Computed values

Formula; Space group; System; Method; Remark; Computed bandgap [eV]; experiment
triclinic Sb2S7; P-1, no. 2; -; HSE06+D3(BJ); -; 1.9; -
demicheleite-(Br) (BiSBr); -; -; rev-vdW-DF2; -; 1.8; optical gap = 1.96 eV (optical absorption)
orthorhombic BeZn2SeTe2; Imm2, no. 44; -; PBEsol+D3(BJ); -; 1.5; -
monoclinic WO3; P2_1/c, no. 14; -; GW (G0W0 from r2SCAN); -; 2.7; band gap = 2.8 eV (approximate)
rhombohedral CrRuIrGa; R3m, no. 160; +1% uniaxial strain along [1-100]; HSEsol; doubtful; 0.2; -
monoclinic SrMg3PbN4; Cm, no. 8; +3% uniaxial strain along [001], other dimensions held; TM; -; 0.4; -
Fe4CoPd2Ni; I4/mmm; +2.4% biaxial strain in the (001) plane; hybrid DFT (HSE06); -; 0.0; -
orthorhombic ScCoBC; Pmc2_1, no. 26; -; DFT (LDA); -; 0.0; -
trigonal Hg5CdS3Se3; P3m1, no. 156; on the lattice of Hg5ZnS3Se3; DFT-PBEsol; -; 0.0; -
rhombohedral FePd4Si2; R-3m, no. 166; -; DFT-PBEsol; -; 0.0; -
monoclinic NaLa2TaO6; P2_1/c, no. 14; +4.5% shear strain between [010] and [001]; hybrid DFT (HSE06); -; 5.7; -
rock-salt HfN; Fm-3m; +2.4% uniaxial strain along [111], other dimensions held; hybrid DFT (HSE06); -; 0.0; unstrained HfN (Fm-3m): band gap = 0 eV (a metal, no gap)